Simulation summary

Sr2Ni3 (Immm), (100) facet, 4.2 Å film; HISS; calculated energy band gap: 0.00 eV
Al2AsSb (I-42d); hybrid DFT (HSE06); ΔHf: -0.44 eV per atom
TiV3O8 (Pm), neutral missing O atom (site 4 of 8), 24-atom cell, from the pure elements; DFT (PBEsol); E_f: 4.67 eV
Ta3NbV (C2/m), (010) facet, 9.1 Å film; DFT (r2SCAN); mean nearest-neighbour distance: 2.664 angstrom; slab thickness between the outermost nuclei: 6.896 angstrom; min. internuclear distance: 2.529 angstrom
Mn2CoSn (F-43m), Zn atom occupying a Mn lattice site (next to 4 Co and 4 Mn), 1 in 16; PBEsol+DMFT; largest local d moment surviving at long times in the paramagnet: 3.184 Bohr magnetons; instantaneous d-shell moment (maximum over sites): 3.412 Bohr magnetons
CsSnSb (P3m1), Se substituting for Sb, 1 in 9; DFT (LDA) (remark: doubtful: it includes the strain energy of another functional's geometry); energy of substitution: -0.14 eV
Ga3P2Sb (Cm); DFT (r2SCAN); ΔHf: -0.35 eV per atom
Ti5C4O (Immm), (001) facet, 7.6 Å film; hybrid DFT (HSE06); calculated energy band gap: 0.00 eV
YInAlN3 (P21), neutral Al-on-Y antisite, 36-atom cell; hybrid DFT (HSE06); average outward movement of the atoms coordinating the defect site: -0.277 angstrom; max. displacement of host atoms: 0.339 angstrom
Ge3Si2C (P3m1); DFT (LDA); near-Fermi-level density of states (DOS, window half-width ≈ 0.4 eV): 0.126 states/eV per atom
Mn3Co4Si (I4/mmm), Zn atom occupying a Mn lattice site (site 1 of 2), 1 in 12; DFT (r2SCAN); energy of substitution: 1.05 eV
Ca6ZrSe8 (Fm-3m), neutral missing Se atom (5-fold site), 30-atom cell; DFT (r2SCAN); average outward movement of the atoms coordinating the defect site: 0.102 angstrom; max. displacement of host atoms: 0.196 angstrom